Calculated properties

- α-quartz SiO2 (P3221), B on Si's site next to interstitial F: PBE0 (remark: B_Si–F_i(0) can rearrange into a lower defect; B_Si–F_i can rearrange into a lower defect; F_i can rearrange into a lower defect) binding energy (positive if they attract) (B_Si(0) + F_i(0) → B_Si–F_i(0)) 2.61 eV
- monoclinic O2Zr (P2_1/c), strontium-tantalum pair (Sr_Zr–Ta_Zr): HSE (remark: the host may rearrange around Sr_Zr(0)) binding energy (positive if they attract) (between neutral defects) 3.45 eV
- c-BN, silicon-silicon pair (Si_B–Si_B): HSE binding energy (positive if they attract) (Si_B(+1) + Si_B(+1) → Si_B–Si_B(+2)) -0.87 eV, binding energy (positive if they attract) (Si_B(0) + Si_B(+1) → Si_B–Si_B(+1)) 0.85 eV, binding energy (positive if they attract) (Si_B(-1) + Si_B(+1) → Si_B–Si_B(0)) 2.20 eV
- α-Al2O3, magnesium-nitrogen pair (Mg_Al–N_O): r²SCAN (remark: Mg_Al–N_O(-2) is lower with its parts further apart) binding energy (positive if they attract) (Mg_Al(-1) + N_O(-1) → Mg_Al–N_O(-2)) -1.01 eV
- baddeleyite-type HfO2, niobium-vacancy pair (Nb_Hf–V_Hf): HSE (remark: the host may rearrange around Nb_Hf–v_Hf(+1); Nb_Hf–v_Hf can rearrange into a lower defect; the host may rearrange around v_Hf(0)) binding energy (positive if they attract) (Nb_Hf(+1) + v_Hf(0) → Nb_Hf–v_Hf(+1)) 0.36 eV
- β-Ga2O3, calcium-germanium pair (Ca_Ga–Ge_Ga): HSE binding energy (positive if they attract) (Ca_Ga(0) + Ge_Ga(+1) → Ca_Ga–Ge_Ga(+1)) 0.23 eV, binding energy (positive if they attract) (Ca_Ga(-1) + Ge_Ga(+1) → Ca_Ga–Ge_Ga(0)) 0.50 eV
- cubic O3Sc2 (Ia-3), oxygen–scandium divacancy (V_O–V_Sc): r²SCAN (remark: the host may rearrange around v_O–v_Sc(+2)) binding energy (positive if they attract) (v_O(+2) + v_Sc(0) → v_O–v_Sc(+2)) 1.41 eV
- B4 OZn, fluorine-nitrogen pair (F_O–N_O): r²SCAN binding energy (positive if they attract) (F_O(+1) + N_O(0) → F_O–N_O(+1)) 0.13 eV, binding energy (positive if they attract) (F_O(+1) + N_O(-1) → F_O–N_O(0)) 0.53 eV
- monoclinic ordered Hf0.5Zr0.5O2 (Pc), fluorine-silicon pair (F_O–Si_Hf), ordered alloy: HSE (remark: some electrons of F_O–Si_Hf(-3) may be the host's own; some electrons of Si_Hf(-2) may be the host's own) binding energy (positive if they attract) (F_O(-1) + Si_Hf(-2) → F_O–Si_Hf(-3)) 0.75 eV
- monoclinic GaInO4Zn (P2/m), aluminum-hydrogen pair (Al_Zn–H_i), ordered alloy: HSE binding energy (positive if they attract) (Al_Zn(+1) + H_i(+1) → Al_Zn–H_i(+2)) -0.48 eV
- rutile O2Sn (P4_2/mnm), gallium-nitrogen pair (Ga_Sn–N_O): HSE binding energy (positive if they attract) (Ga_Sn(-1) + N_O(0) → Ga_Sn–N_O(-1)) 0.10 eV
- CaF2 (Fm-3m), Na on Ca's site next to interstitial H: HSE binding energy (positive if they attract) (Fermi level at the host's own trapped hole's level) 0.35 eV, binding energy (positive if they attract) (Fermi level at mid-gap) 1.07 eV, binding energy (positive if they attract) (Fermi level at the conduction band's bottom) -0.34 eV, binding energy (positive if they attract) (between neutral defects) 6.26 eV
- 2H-WS2 (P63/mmc), N on S's site next to O on S's site: HSE (remark: N_S–O_S(0) has its parts in two layers) binding energy (positive if they attract) (N_S(0) + O_S(0) → N_S–O_S(0)) 0.00 eV
- 3C-CSi (F-43m), phosphorus-vacancy pair (P_Si–V_Si): HSE (remark: P_Si–v_Si(+1) can rearrange into a lower defect; P_Si–v_Si can rearrange into a lower defect; v_Si(+1) can rearrange into a lower defect; v_Si can rearrange into a lower defect) binding energy (positive if they attract) (Fermi level at the valence band's top) 0.02 eV
- β-N4Si3 (P6_3/m), carbon-phosphorus pair (C_Si–P_Si): r²SCAN (remark: C_Si–P_Si(-5) can rearrange into a lower defect; C_Si–P_Si(-5) has rearranged away from the named sites; the host may rearrange around C_Si–P_Si(-5); C_Si–P_Si(-5) may not be converged; some electrons of C_Si–P_Si(-5) may be the host's own; some electrons of P_Si(-3) may be the host's own) binding energy (positive if they attract) (C_Si(-2) + P_Si(-3) → C_Si–P_Si(-5)) 0.27 eV
- wurtzite GaN, indium-gallium pair (In_Ga–Ga_i): r²SCAN binding energy (positive if they attract) (In_Ga(0) + Ga_i(+3) → In_Ga–Ga_i(+3)) 0.17 eV, binding energy (positive if they attract) (In_Ga(0) + Ga_i(+1) → In_Ga–Ga_i(+1)) 0.15 eV
- wurtzite AlN (P63mc), Si on Al's site next to a vacancy of N: HSE (remark: Si_Al–v_N(-4) may not be converged) binding energy (positive if they attract) (Si_Al(-1) + v_N(-2) + e⁻ → Si_Al–v_N(-4)) 2.68 eV
- diamond cubic Si, arsenic-indium pair (As_Si–In_Si): r²SCAN binding energy (positive if they attract) (As_Si(+1) + In_Si(-1) → As_Si–In_Si(0)) 0.80 eV